(001)-oriented Ca2NbN3 surface (C2/c), 10.5 Å thick film | r2SCAN | surface energy: 1.5 J/m²
MgRuO3 (P6322) | PBEsol | bulk modulus: 133 GPa
Pt3TeSe5 (R3) | mBEEF | density of states within about 0.2 eV of the Fermi level: 0.182 states/eV per atom
Zn3AsPO8 (P1) | SevenNet-l3i5 (machine-learned potential) | elastic Debye temperature: 385.8 K
MgPd2Ag (P4/mmm) | PBEsol | density of states within about 0.4 eV of the Fermi level: 0.384 states/eV per atom
(11-20)-oriented IrCo2Pt surface (R-3m), 6.6 Å thick film | SOGGA | magnetic moment: 1.1 μB per atom
MgCd4HgS6 (Cm), neutral Hg-on-Cd antisite (site 2 of 4), 36-atom host supercell, chemical potentials taken from the elemental phases | mBEEF (remark: doubtful: it includes the strain energy of another functional's geometry) | formation energy: 1.2 eV
PtPd9Sn2 (P4/mmm), Cd substituting for Sn, 1 in 4 | PBEsol | density of states within about 0.4 eV of the Fermi level: 0.973 states/eV per atom